According to r2SCAN+rVV10//rev-vdW-DF2, c-CH2CH2CH2CH2CH2CH2CH2CH2/Ir(100) (remark: the same calculation in rev-vdW-DF2 missed its lab check on binding energies) has a Gibbs free energy change on adsorption (harmonic) at 200 °C and 10 Pa of 0.06 eV, a Gibbs free energy change on adsorption (harmonic) at 300 °C and 10 Pa of 0.32 eV and a Gibbs free energy change on adsorption (harmonic) at 400 °C and 10 Pa of 0.57 eV.
At the ωB97X-D3(BJ) level, the reactant complex of the gas-phase protolysis Ir(acac)(cod) + H2O2 → Ir(OOH)(cod) + Hacac (singlet; Hacac: acetylacetone (enol), acac: acetylacetonate, cod: 1,5-cyclooctadiene) shows a H–O separation for the bond created by the reaction of 2.76 angstrom and a H-O Mayer bond order (bond formed by the reaction) of 0.00.
At the rev-vdW-DF2 level, the Pd_Ir defect 0.3 Å beneath the Al/Ir-terminated (110) surface of IrAl (remark: this method missed its lab check on pure metals) shows an E_sub (Pd replacing Ir, solid Pd and Ir as references) of -0.37 eV and a segregation energy E_seg with respect to the same type of site at a depth of 4.4 Å (negative if this site is favoured) of -0.74 eV.
At the r2SCAN+rVV10 level, a C atom (in a molecule with no bond to the surface; bonded to 2 H, C and Si) of intact adsorbed (3-aminopropyl)triethoxysilane on α-cristobalite SiO2(101) with 2.4 OSiMe3 and 2.4 OH per nm² (coverage 0.61 per nm²) (remark: one of several forms of this termination) shows a bonded C–H distance of 1.10 angstrom, a C–C bond length of 1.53 angstrom, a bonded C–Si distance of 1.86 angstrom and a height along the surface normal, measured from the adsorbate-free slab's topmost heavy atom of 0.0 angstrom.
At the optB86b-vdW on r2SCAN geometries level, Mo-site K (KMo) in molybdenum monophosphide (MoP) (P-6m2, No. 187) (chemical potentials bounded by the elemental phases or spontaneous vacancy formation, competing compounds not considered) (remark: not checked against measurements) shows a heat of solution of bulk potassium at the Mo-rich limit of 5.00 eV and a heat of solution of bulk potassium at the P-rich limit of 3.62 eV.
At the HSE06 level, an O vacancy near an interface of the HfO2/SiO2/Si(110) stack (in SiO2 (amorphous), 1.2 Å away from its boundary with the upper (110) side of the Si slab, interface no. 1, site with 2-fold silicon coordination) (remark: one site in one model; a charge may be bound only by the small cell) shows a total spin magnetisation in charge state -2 of 0.00 μB and a shortest Si···Si separation across the vacancy, charge state -2 of 2.37 angstrom.
According to r2SCAN+rVV10//rev-vdW-DF2, the reaction SiH2I2* → SiH2I* + I* on Si-terminated TaSi2(10-12) precovered with 7.9 CH3O per nm² (supercell area of 1.53 nm²) (remark: the same calculation in rev-vdW-DF2 missed its lab check on clean surfaces' barriers; the surface itself rearranges; the layer rearranges into a lower form than its reference; an adsorbed state may be short-lived; it may split as it lands; the layer has a lower arrangement that the search missed; counts from the reactant's rearranged layer; the top may be too high, as its layer is in a higher form than the reactant's; the search may have missed a lower arrangement of the layer; may include a further rebuilding of the surface; the barrier may be far too high, as the top wasn't joined to the reactant; no saddle, as the path falls straight to the products; further bonds break past the saddle) has an energy of the highest point on the proposed path relative to the adsorbed reactant of 1.27 eV.
According to HISS, a regular Si-Si bond with added 2 Cl near the interface of nitrided SiO2 on Si(001) (1.2 Å into the Si from interface 1) (remark: one site in one model; the passivant doesn't stay bonded at the defect; the defect moves or rebonds away from this site; the same calculation in HSE06 missed its lab check) has an ε(0/-2) − E_VBM, Si of 1.40 eV.
At the HSE06 level, interstitial oxygen near the interface between amorphous Al2O3 and bixbyite In2O3(001) (2.7 Å into the amorphous Al2O3 from interface 2, bonded to 1 Al + 1 In + 1 O at charge +2, bonded to 3 Al at charge -2) (remark: one site in one model; not converged with the cell's size; its depth differs with its charge; this method missed its lab check) shows a U_eff (q = +1) of -0.58 eV.
At the r2SCAN level, a Zn atom (bonded to 4 O; 3.82 Å from the defect) at an O vacancy with one H 4.2 Å away (charge -1; as H on metal; the missing O was bonded to 1 Ga and 3 Zn; the metals nearest to the vacant site are Zn at 1.4 Å, Zn at 1.4 Å, Zn at 1.6 Å, Zn at 3.4 Å and Zn at 3.4 Å) in amorphous In-Ga-Zn-O (In:Ga:Zn = 1:3:6) (remark: such values missed their lab check; a learned potential made the glass; metals trap two of the electrons, and in HSE06 such forms are almost never as stable as charge +1) shows a zinc-67 quadrupolar coupling C_Q of -15.7 MHz and an electric-field-gradient (EFG) asymmetry η of 0.81.
According to r2SCAN with HSE06 band edges, Er on Pb's site in tetragonal PbTiO3 (P4mm) (remark: a further charge may be stable; this method missed its lab check) has a highest stable charge q of 1 e and a lowest stable net charge of 0.00 e.
At the r2SCAN level, the Σ5 (310)[001] symmetric tilt CSL boundary in L1₂ Al3Sc with Al substituted by Zn (solute on the Al site 0.9 Å away from the interface plane, boundary area of 1.06 nm² per solute atom) (remark: not checked against measurements) shows an impurity segregation energy with respect to a substitutional lattice site in bulk Al3Sc (negative if bound) of -0.27 eV.